Simulation summary

crystal & space group & method & average volume per atom [Å³ per atom] \\
\hline
Au$_{2}$PdO$_{4}$ & No. 70 & HSEsol & 13.1 \\